Compound	Space group	Method	Remark	Formation energy [eV per atom]
LiGaS2	Amm2	PET-OMat-S (machine-learned potential)	-	-0.91
CdHg4STe6Zn2	Cm	DFT (PBEsol)	-	-0.25
Ga3Ni3RuTi	Amm2	r2SCAN meta-GGA	-	-0.46
Cu2Si2U	I4/mmm	r2SCAN meta-GGA	doubtful: it includes the strain energy of another functional's geometry	-0.42
AsLi2S4Tl	I-42m	DFT-LDA	-	-0.71
Ni2RuSc4Zn	R-3m	DFT (PBEsol)	-	-0.49
CdPbSe3Zn	P3m1	DFT (PBEsol)	-	-0.45
Cs2MgSnTe4	I-42m	DFT (PBEsol)	-	-0.75